First-principles data

Q: What does r2SCAN ΔSCF on r2SCAN+rVV10 geometries give for a C atom (in a molecule with no bond to the surface; bonded to 3 H and Si) of intact adsorbed SiHMe(OEt)2 on α-cristobalite SiO2 (101) with silanol number αOH = 4.9 nm⁻² (single silanols) (surface coverage 0.61 nm⁻²) (remark: not checked against measurements)?
A: The core-level C 1s binding-energy shift (relative to C bonded to 3 H and Si in gaseous SiHMe(OEt)2) is 0.16 eV, the initial-state part of the C 1s shift (relative to C bonded to 3 H and Si in gaseous SiHMe(OEt)2) is 0.82 eV and the final-state (screening) part of the C 1s shift (relative to C bonded to 3 H and Si in gaseous SiHMe(OEt)2) is -0.66 eV.

Task: estimate the PBEsol ΔSCF on r2SCAN+rVV10 geometries result for a C atom (in C4H8O; bonded to 2 H and 2 C; one of 2 alike) of reacted butanal (inserted into a surface Si-N bond) on amorphous Si3N4 with 4.3 NH2 and 4.3 NH per nm² (coverage 0.86 per nm²) (remark: not checked against measurements; one small patch, and a learned potential made the glass; the surface is metastable, as it has a lower form; other products may be lower).
Answer: core-level C 1s binding-energy shift (relative to C bonded to 2 H and 2 C in gaseous butanal, a mean over 2 such atoms) -1.93 eV